DFT results

Formula	Symmetry	Functional	Occupation n_4p per Ga atom	Band center ε_4p − E_F of occupied Ga states [eV]
MgCu4ZnGa2 intermetallic	P4/mmm, #123	r2SCAN meta-GGA	3.3	-3.79